Computed values

With r²SCAN, we obtain for cubic molybdenum in Im-3m (in tension along [110], other stresses relaxed) a length of the most stretched Mo–Mo bond at 0% tensile strain of 2.729 angstrom, a length of the most stretched Mo–Mo bond at 1% tensile strain of 2.746 angstrom, a length of the most stretched Mo–Mo bond at 2.5% tensile strain of 2.771 angstrom, a length of the most stretched Mo–Mo bond at 5% tensile strain of 2.814 angstrom, a length of the most stretched Mo–Mo bond at 7.5% tensile strain of 2.858 angstrom and a length of the most stretched Mo–Mo bond at 10% tensile strain of 2.903 angstrom.